Simulation summary

compound & symmetry & method & magnetic moment [μ_B/atom] \\
\hline
tribarium silicate & I4/mcm & r²SCAN & 0.0 \\